GaNH2 (space group P3m1) / r2SCAN+rVV10 / interlayer spacing in the crystal: 4.64 Å / d_min (interlayer, atom to atom): 2.31 Å
BeLiN (space group P21/c), Li antisite on the Be site (Li(Be)) / r2SCAN with HSE06 band edges / N_unpaired (q = +1): 2 / N_unpaired (q = 0): 1 / N_unpaired (q = -1): 0.00
Zn0.933Pd0.067S (space group F-43m), disordered solid solution / r²SCAN / average Zn–S nearest-neighbor distance: 2.33 Å / average Pd–S nearest-neighbor distance: 2.41 Å
BiNiTi (space group Pmma) / r2SCAN+rVV10 / layer exfoliation energy: 30.5 meV Å⁻² / energy of exfoliation: 61 meV per atom / E_exf (lower-energy stacking): 31.6 meV Å⁻² / monolayer DOS at EF: 0.62 per eV per atom / work function W of the 2D sheet: 4.08 eV
RhSF (space group P3m1), F on S's site, in the growth that favours it most / r2SCAN+rVV10 with HSE06 band edges / defect formation energy E^f for a mid-gap Fermi level: 1.59 eV
HgCu2SiTeS3 (space group Cm), (110)-oriented surface, outermost layer half a layer of Hg, subsurface Te and, on the other side, outermost layer half a layer of Hg, subsurface S / r²SCAN / mean E_surf: 0.32 J m⁻² / mean tensile surface stress averaged over in-plane directions: 0.5 N/m
K2LiAlH6 (space group R-3m), interstitial K / HSE06 / (+1/0) thermodynamic transition level above the valence band edge: 3.59 eV / donor ionization energy (+1/0): 0.10 eV
Ca3IrC3N3 (space group P63/m), (10-10)-oriented surface, outermost layer N, subsurface Ca / r²SCAN / surface energy γ: 0.62 J m⁻²
Fe6ZrGe6 (space group P6/mmm), (0001)-oriented surface, outermost layer 2 Ge, subsurface Ge / r²SCAN / work function Φ: 5.10 eV
Ca3AsN (space group Pnma), (121)-oriented surface, outermost layer 4 Ca, subsurface Ca / r²SCAN / change in distance of the outermost Ca atoms from the slab midplane on relaxation: -0.37 Å
hexagonal strontium aluminate (space group P63), substitutional Pm impurity at the Sr site (Pm(Sr)), site 2b at 1/3 2/3 0.48 / r2SCAN with HSE06 band edges (remark: further charges may be stable) / unpaired electron count excluding 4f shells at charge +1: 0.00 / unpaired electron count excluding 4f shells at charge 0: 1
LiTaF6 (lithium hexafluorotantalate) (space group R-3), substitutional S impurity at the F site (S(F)) / r2SCAN with HSE06 band edges (remark: further charges may be stable) / (+3/+1) thermodynamic transition level above the valence band edge: 3.36 eV / (+3/+1) thermodynamic transition level below the conduction band edge: 5.25 eV / (+1/0) thermodynamic transition level above the valence band edge: 4.03 eV / donor ionization energy (+1/0): 4.58 eV / acceptor ionization energy (0/−1): 5.65 eV / (0/−1) thermodynamic transition level below the conduction band edge: 2.96 eV
Fe3B2 (space group P4/mbm), (100)-oriented surface, outermost layer Fe, subsurface B / r²SCAN / half the trace of the surface stress tensor (tensile positive): 2.5 N/m
Ag2Ba (space group P6/mmm), (0001)-oriented surface, outermost layer half a layer of Ba, subsurface 2 Ag / r²SCAN / work function Φ: 1.97 eV
SrMoO3 (strontium molybdate(IV)) (space group P4/mmm) / r2SCAN+U / ΔEf: -2.61 eV atom⁻¹ [measured: SrMoO3 (Pm-3m): formation enthalpy -1280 kJ/mol]
cubic distrontium silicide, (111)-oriented surface, outermost layer Sr, subsurface Si / r²SCAN / half the trace of the surface stress tensor (tensile positive): 1.2 N/m
B-Ta2O5 (space group C2/c), O migration by the vacancy mechanism, charge: -2, path: the easiest / r2SCAN on a learned potential's paths / migration energy ΔEm: 1.36 eV
double perovskite lanthanum magnesium titanate, Mg vacancy (V(Mg)) / HSE06 / (+2/−2) thermodynamic transition level above the valence band edge: 1.12 eV / (+2/−2) thermodynamic transition level below the conduction band edge: 3.82 eV
Sc3RuC4 (space group Immm), Ru and Sc on each other's sites, charge: 0 / r²SCAN / E_f (close antisite pair): 2.77 eV
hexagonal GST-225 (space group P-3m1), (01-11)-oriented surface, outermost layer Te, subsurface Ge / r2SCAN+rVV10 / half the trace of the surface stress tensor (tensile positive): 0.6 N/m
tungstenite (tungsten disulphide) (space group P63/mmc), complex formed by a substitutional Ta impurity at the W site and a W vacancy (Ta(W)–V(W)) / HSE06 (remark: Ta_W–v_W(-3) may not be converged) / (−2/−3) thermodynamic transition level above the valence band edge: 1.29 eV / (−2/−3) thermodynamic transition level below the conduction band edge: 0.22 eV
monoclinic HfO2 (space group P21/c), Sc on Hf's site next to Ta on Hf's site / HSE06 (remark: shallow levels aren't counted) / maximum stable defect charge q: 1 e / lowest stable charge state q_min: -2 e
Al3GaN4 (space group Pmn21), H interstitial (H(i)) / HSE06 / (+1/−1) thermodynamic transition level above the valence band edge: 3.14 eV / (+1/−1) thermodynamic transition level below the conduction band edge: 1.82 eV
Mg23Th6 (space group Fm-3m), (100)-oriented surface, outermost layer half a layer of Mg, subsurface Th / r²SCAN / work function Φ: 3.49 eV